DFT results

CsCl-type LaTl in Pm-3m; r2SCAN+rVV10; net spin moment: 0.0 μ_B/atom
cubic ordered Sn0.75Ge0.25Te in Pm-3m; r2SCAN+rVV10; net spin moment: 0.0 μ_B/atom
tetragonal O8 Sr3 Ta2 in I41/a; HSE06 hybrid DFT; net spin moment: 0.0 μ_B/atom
monoclinic Ag1 B1 O4 Zn2 in P21/c; r2SCAN meta-GGA; net spin moment: 0.0 μ_B/atom
tetragonal Fe5 Ni3 in P4/mmm; r2SCAN meta-GGA; net spin moment: 2.0 μ_B/atom [measured: Fe0.625Ni0.375 (alloy): saturation moment per atom 1.914 μB (2 K, mean moment, mainly fcc)]
La2Ru2Sn in P4/mbm; r2SCAN meta-GGA; net spin moment: 0.0 μ_B/atom
orthorhombic B1 Mg1 Ru1 in Fddd; r2SCAN+rVV10; net spin moment: 0.0 μ_B/atom
BaLu2Se4 in Pnma; r2SCAN+rVV10; net spin moment: 0.0 μ_B/atom
CaMnO3 in Pnma; r2SCAN meta-GGA; net spin moment: 0.0 μ_B/atom
tetragonal As4 In2 Sn1 Zn1 in I-42m; r2SCAN meta-GGA; net spin moment: 0.0 μ_B/atom
rock-salt GaN; r2SCAN+rVV10; net spin moment: 0.0 μ_B/atom
monoclinic Co4 Fe7 Ga1 in C2/m; r2SCAN meta-GGA; net spin moment: 2.2 μ_B/atom
Bi2Si3O9 in P63/m; r2SCANh; net spin moment: 0.0 μ_B/atom
monoclinic Li1 Pb7 Sn8 Te16 in Cm; HSEsol; net spin moment: 0.0 μ_B/atom
orthorhombic Cu1 Ge3 Pr2 in Fmmm; r2SCAN+rVV10 (remark: 4f moments left out); net spin moment: 0.0 μ_B/atom
cubic Ca3 Hg1 N1 in Pm-3m; DFT (PBEsol); net spin moment: 0.0 μ_B/atom
V6C5 in P3112; r2SCAN meta-GGA; net spin moment: 0.0 μ_B/atom
orthorhombic Mn2 O4 Sc1 in Imma; r2SCAN meta-GGA; net spin moment: 0.0 μ_B/atom
orthorhombic Be1 O3 Sr2 in Cmce; r2SCAN meta-GGA; net spin moment: 0.0 μ_B/atom
rhombohedral Ga1 Sb1 Te1 Zn1 in R3m; r2SCAN+rVV10; net spin moment: 0.0 μ_B/atom
rhombohedral Be1 S4 Zn3 in R3m; r2SCAN+rVV10; net spin moment: 0.0 μ_B/atom
monoclinic Ru1 Te2 Th3 in C2/m; r2SCAN meta-GGA; net spin moment: 0.0 μ_B/atom
Sr16AgCo7Te8O48 in P-1; r2SCAN+U (remark: the magnetic order is undecided); net spin moment: 0.0 μ_B/atom
pyrite-type ZnSe2; HSE06 hybrid DFT; net spin moment: 0.0 μ_B/atom